{"formula": "cubic Pb₄SeS₃", "sg": "Pm3̄m", "case": "(001) plane strained biaxially by -1.2%", "xc": "PET-OMat-S (machine-learned potential)", "energy relative to the unstrained cell [meV/atom]": 3.367, "mean in-plane stress, positive in tension [GPa]": -1.657}
{"formula": "hexagonal MoWN₂", "sg": "P6₃/mmc", "case": "(0001) plane strained biaxially by +3%", "xc": "PET-MAD-S 1.6 (machine-learned potential)", "energy relative to the unstrained cell [meV/atom]": 30.11, "mean in-plane stress, positive in tension [GPa]": 14.73}
{"formula": "ZrTaNb4N6", "sg": "P3m1", "case": "-1.5% biaxial strain in the (0001) plane", "xc": "PET-MAD-S 1.6 (machine-learned potential)", "energy relative to the unstrained cell [meV/atom]": 9.747, "mean in-plane stress, positive in tension [GPa]": -9.951}
{"formula": "SiC", "sg": "P3m1", "case": "+3% biaxial strain in the (10-10) plane, other dimensions held", "xc": "EDIP (force field)", "energy relative to the unstrained cell [meV/atom]": 32.00, "mean in-plane stress, positive in tension [GPa]": 15.88}